DFT results

hydroxylated α-Al2O3(0001), with 15.3 bridging OH per nm², surface O atom (bonded to H and 2 Al, and to Hf of the adsorbate; donating 2 H bonds to O; level with the adsorbate-free surface's top heavy atom; one of 2 alike) beside the adsorbed product of the step O-H* + Hf(NEtMe)4 → O-Hf(NEtMe)3* + HNEtMe, coverage 0.73 per nm²
functional: r2SCAN+rVV10
remark: the product may have lower forms
length of the O–H bond: 0.98 angstrom
minimum O–Al bond length: 1.84 angstrom
length of the longest oxygen–aluminum bond: 2.04 angstrom
O(surface)-Hf(adsorbate) bond distance: 2.32 angstrom
d_min(H···O) as H-bond donor: 1.98 angstrom

Al(CH3)ClI adsorbed on η2-CuAl(001) terminated by Al and Cu (axes b < c < a)
functional: rev-vdW-DF2
change in zero-point vibrational energy (ZPVE) upon adsorption: 0.01 eV
Bader charge on the adsorbate (net): -0.35 e
ΔΦ upon adsorption (1 adsorbate per 1.23 nm²): 0.20 eV
top harmonic vibrational frequency of the adsorbed species: 3016 1/cm

heterostructure of SiO2 on 4H-SiC with (11-20) substrate orientation, C atom (bonded to 3 Si at 1.84 to 1.85 Å; 2.3 Å from the defect's centre; 2.2 Å into the 4H-SiC from the interface) at a Si vacancy with added 2 H (charge -1; spin moment 1 μB; 2.1 Å into the 4H-SiC from the interface) in a stack
functional: PBEsol ΔSCF on HSE06 geometries
remark: atoms' shifts narrowly missed their lab check; one small model of the interface
initial-state contribution to the C 1s core-level shift relative to the same atom without the defect: -0.47 eV

clean (100) face of silicon with p(2×2)-ordered buckled dimers, band of the rock of CH3 bonded to N (mixed with the antisymmetric N-C stretch of CH3 bonded to N; the 3rd highest in wavenumber of 3 such; 2 modes per cell) at the reacting site after the step HfCp(NMe2)3 → Hf(C5H5)(NMe2)2* + NMe2*, computational cell 1.2 nm² in area
functional: PBEsol
remark: not checked against measurements; the product may have lower forms
infrared band strength per cell for out-of-plane polarisation: 0.8 km/mol